Computed values

Si(100)-(2×1) surface with every surface dimer terminated by one Cl per atom, etch step (*Si)SiCl3 → *SiCl + SiCl2(g) (SiCl2 leaving; once the site has reacted with 2 HCl), lateral cell area of 1.18 nm² by transition-state theory on HSE06-D3(BJ)//r²SCAN+rVV10 (remark: r2SCAN+rVV10 missed its lab check on barriers; includes the strain of a crowded layer) => log10 of the rate constant of crossing the barrier in s⁻¹ (25 °C) -15.3, log10 of the rate constant of crossing the barrier in s⁻¹ (250 °C) -3.1, log10 of the rate constant of crossing the barrier in s⁻¹ (600 °C) 3.4
clean Si(001)-(2×1) surface, reaction SiH3CH3(g) → SiH2CH3* + H* (dissociative adsorption; SiH2CH3 goes to the Ge atom and H to the Si atom) at the two atoms of one dimer (bare Si and bare Ge), 2.36 nm² slab cell by transition-state theory on r²SCAN+rVV10 (remark: this method missed its lab check on barriers) => log10 of the rate constant of crossing the barrier in s⁻¹ (from the adsorbed state, 800 °C) 10.5, log10 of the rate constant of crossing the barrier in s⁻¹ (from the adsorbed state, 1000 °C) 10.8
hydroxylated α-cristobalite SiO2(101) (single silanols, 4.9 OH/nm²), reaction O-SiH2I* + NH2 → O-SiHI* + NH3 (hydrogen abstraction by a radical; following O-H* + SiH2I2 → O-SiH2I* + HI; the grafted Si is bonded to one O of the surface), periodic cell with a 1.63 nm² cross section by transition-state theory on HSE06-D3(BJ)//r²SCAN+rVV10 with a CCSD(T) cluster correction (remark: not checked against measurements; depends by tenths of an eV on whether the radical is hydrogen-bonded; depends on whether the radical takes a hydrogen bond) => log10 of the rate constant of crossing the barrier in s⁻¹ (from the adsorbed state, 400 °C) 9.8